Computed values

We ran DFT-HSE06 on TaRuNi4 (F-43m) (remark: doubtful) and found that its atomic volume is 12.1 Å3/atom.
We ran MACE-MPA-0 (machine-learned potential) on CaZnCN (P4/nmm) and found that its wavenumber of the lowest-lying optical phonon at the Brillouin zone centre (negative if imaginary) is 83.83 cm^-1.
When ordered In₀.₂Al₀.₈Sb₀.₆As₀.₄ (R3m) is calculated with DFT-HSE06, the atomic volume is 27.8 Å3/atom.
When cobalt(II) selenide (CoSe) (P6₃/mmc) is calculated with DFT-PBEsol, the Debye temperature Θ_D from the average sound velocity is 338.4 K.
We ran SevenNet-0 (machine-learned potential) on Tl2HgSiSe4 (I-42m) (+3.6% shear strain between [110] and [001]) and found that its strain energy E_s is 0.132 meV/atom and its stress in shear is 0.080 GPa.
We ran LDA+U on Ti3TaN (Pm-3m) and found that its atomic volume is 14.4 Å3/atom.
We ran DFT-PBEsol on Rb₂PdF₆ (Fm-3m) (remark: without LO-TO splitting) and found that its highest phonon wavenumber at q = 0 (without LO–TO splitting) is 590 cm^-1.
When Zn₇Se₆Te (Imm2) is calculated with DFT-r2SCAN, the E_form is -0.80 eV per atom.
When Mg₂SiSe₄ (I-42m) is calculated with PBEsol+D3 (remark: doubtful: it relaxed to a cell whose proportions differ from the given one's by over 8%), the average electron effective mass is 0.24 m₀.
We ran PET-OMat-S (machine-learned potential) on Ru₂AlSi (Fm-3m) (+1% uniaxial strain along [110]) and found that its wavenumber of the lowest-lying optical phonon at the Brillouin zone centre (negative if imaginary) is 180.9 cm^-1.
We ran HISS on TiMoGeC₃ (P3m1) (+1.6% biaxial strain in the (0001) plane) and found that its atomic volume is 12.5 Å3/atom.
We ran MACE-MPA-0 (machine-learned potential) on K₂CdSiO₄ (I-4) (remark: doubtful: it relaxed to a cell whose proportions differ from the given one's by over 8%) and found that its elastic stiffness constant C44 is 34.84 GPa, its ν_H is 0.334, its longitudinal sound velocity v_l (polycrystalline) is 4.823 km s⁻¹, its v_t (polycrystal) is 2.406 km s⁻¹ and its Debye temperature Θ_D from the average sound velocity is 313.8 K.
When orthorhombic lead(II) bromide is calculated with DD-r²SCANH, the calculated E_g^dir is 4.661 eV. When it is measured, the band gap is 4.23 eV (from exciton spectrum).
We ran ωB97X on BeZn3S4 (I-42m) and found that its calculated band-gap energy is 8.69 eV.
We ran DFT-PBEsol on Li₃TaSSe₃ (R3m) (remark: doubtful) and found that its average electron effective mass is 1.64 m₀.
We ran DFT-PBEsol on SrGeCl (R-3m) and found that its E_form is -1.49 eV per atom.
We ran DFT-r2SCAN on Cd₅ZnS₄Se₂ (Cm) and found that its harmonic mean of the directional hole effective masses is 0.383 m₀.
When BaMgAl₂Si (Imm2) is calculated with PET-MAD-S 1.6 (machine-learned potential) (remark: without LO-TO splitting), the highest phonon wavenumber at q = 0 (without LO–TO splitting) is 314 cm^-1.
We ran DFT-PBEsol on Pt₇Te (Fm-3m) and found that its electron-phonon resistivity at 300 K is 66.3 μΩ-cm.
When ordered LaTa₀.₅Nb₁.₅Au₂ (C222) is calculated with DFT-HSE06, the wavenumber of the lowest-lying optical phonon at the Brillouin zone centre (negative if imaginary) is -82.22 cm^-1.
We ran DFT-HSE06 on ordered Ba₀.₂₅Sr₀.₇₅O (Pm-3m) (+1% biaxial strain in the (001) plane) and found that its wavenumber of the lowest-lying optical phonon at the Brillouin zone centre (negative if imaginary) is 83.52 cm^-1.
We ran DFT-r2SCAN on ZnHfSb (P4/nmm) and found that its E_form is -0.38 eV per atom.
We ran DFT-HSE06 on LaSnSbO₆ (P312) and found that its E_form is -2.20 eV per atom.
We ran TM on InAsO3 (R3m) and found that its average electron effective mass is 0.50 m₀.